Calculated properties

O7Si2Y2 (space group P43212) by SevenNet-0+D3(BJ) (machine-learned potential) => formation energy per atom -3.3 eV per atom
ordered Sr2Si0.75Ge0.25O4 (space group P1) by DFT-HSE06 => formation energy per atom -3.0 eV per atom
Mg2Se4Si (space group Fd-3m) by DFT-r2SCAN => formation energy per atom -0.9 eV per atom
ordered ScBiTe0.25Se0.75 (space group I4mm) by PET-MAD-S 1.6 (machine-learned potential) => formation energy per atom -1.0 eV per atom
BaAu2GaAl (space group P4/nmm) by MACE-MPA-0 (machine-learned potential) => formation energy per atom -0.6 eV per atom
lithium yttrium iodide LiYI4 (space group P2/m), 2D sheet, thickness 1 layer by rev-vdW-DF2 => formation energy per atom -1.6 eV per atom
ClO2SbSr (space group P21/m) by MACE-MPA-0 (machine-learned potential) => formation energy per atom -2.2 eV per atom
Al5P2As2Sb (space group R3m) by revTPSS (remark: doubtful: it includes the strain energy of another functional's geometry) => formation energy per atom -0.4 eV per atom
Ca3MgMo4O16 (space group C2) by DFT (LDA) (remark: doubtful: it includes the strain energy of another functional's geometry) => formation energy per atom -2.8 eV per atom
strontium copper germanide Sr2CuGe2 (space group C2/m) by DFT (LDA) (remark: doubtful: it includes the strain energy of another functional's geometry) => formation energy per atom -0.5 eV per atom
lanthanum palladium platinum silicide La4Pd3PtSi4 (space group C2) by DFT-PBEsol => formation energy per atom -1.0 eV per atom
Al5NP4 (space group I-4) by DFT-PBEsol => formation energy per atom -0.7 eV per atom